Calculated properties

We ran LDA+U on CaMo2O5 (space group P21/m) (+3% biaxial strain parallel to (100)) and found that its density of states within about 0.4 eV of the Fermi level is 0.462 states/eV per atom.

When CsNaCdSnS4 (space group I-4) is calculated with LDA, the volume is 26.8 Å³/atom.

We ran r2SCAN on KAgSiF6 (space group P312) and found that its lowest optical phonon at the zone centre (negative if imaginary) is -34.78 cm⁻¹, its mean electronic relative permittivity is 1.940, its long-wavelength refractive index (mean over directions) is 1.393 and its birefringence (extraordinary less ordinary index) is -0.046.

We ran HSE06 on HgSn3S2Te2 (space group Cm) and found that its calculated band gap is 0.00 eV.

When Ra2ZnF6 (space group P-3m1) is calculated with DD-PBE0, the calculated band gap is 10.16 eV.

When Ge4As7N (space group R3) is calculated with PBEsol, the formation energy is 0.19 eV/atom.

When ScBiS3 (space group R3c) (+1.6% strain applied along the [1-100] axis) is calculated with PBEsol, the volume is 23.4 Å³/atom.

When Mg4Te3O (space group P-43m) is calculated with rVV10, the longitudinal speed of sound in a polycrystal is 4.153 km/s, the transverse speed of sound in a polycrystal is 1.997 km/s and the elastic Debye temperature is 223.1 K.

When Ti4WRu3 (space group P4/mmm) is calculated with HSE06 (remark: without LO-TO splitting), the highest zone-center phonon frequency is 388 cm-1.

When Ag2ZnGeTe4 (space group I-42m) is calculated with rev-vdW-DF2, the volume is 31.7 Å³/atom.

When Rb2KInI4 (space group P2/m) is calculated with optB88-vdW (remark: doubtful), the hole mass (harmonic mean over directions) is 1.584 m_e.

We ran PBEsol on La2Cu (space group I4/mcm) and found that its formation energy is -0.04 eV/atom.

We ran r²SCAN+rVV10 on Ca4Pt2FeNiN2 (space group I4/mmm) and found that its net magnetic moment is 0.20 μB/atom.

When Pd2Ni (space group I4/mmm) ([001] axis strained by +3%, remaining dimensions unchanged) is calculated with PBEsol, the density of states within about 0.2 eV of the Fermi level is 1.589 states/eV per atom, the mean Fermi velocity is 2.808 10⁵ m/s, the spin polarisation near the Fermi level is -71.32 %, the largest spin moment on one atom is 0.879 μB, the energy relative to the unstrained cell is 9.184 meV/atom and the uniaxial stress, positive in tension is 7.028 GPa.

When TiTaNbIr (space group F-43m) (-1.5% biaxial strain in the (001) plane) is calculated with r²SCAN+SOC, the volume is 15.9 Å³/atom.

We ran WC on YCu4Ag (space group F-43m) and found that its formation energy is -0.25 eV/atom.